Ta4Nb2Sn3C3 (#15) by r²SCAN → Sn 5p electron count per atom (filled states) 2.7, band center ε_5p − EF of occupied Sn states -3.94 eV, C 2p electron count per atom (filled states) 3.2, band center ε_2p − EF of occupied C states -5.13 eV
BaSrAu2Ga2 (#164) by r²SCAN → absorption cross section per unit volume of a small sphere in water from 400 to 700 nm 42 μm²/μm³, absorption cross section per unit volume of a small sphere in water from 700 to 1350 nm 7.8 μm²/μm³